Formula  Symmetry  System  Method  50% thermal conductivity accumulation frequency at 100 nm grain size [cm-1]  90% thermal conductivity accumulation frequency at 100 nm grain size [cm-1]
Y3O2(SeO3)2Cl  Pnma  at a temperature of 600 K  r2SCAN meta-GGA  56  385